First-principles data

Crystal & System & Method & Remark & Outward kinetic energy left to the Nb once it has escaped (estimated after a recoil of 12.69 eV) [eV] \\
\hline
NbN(100) surface without adsorbates & recoil ejection of Nb from the surface, kick along the outward normal to the Nb atom, which has 5 Nb-N bonds to the surface and lies 0.35 Å below the highest atom, 0.78 nm² cell at 0 K & r2SCAN molecular dynamics & not checked against measurements & 3.67 \\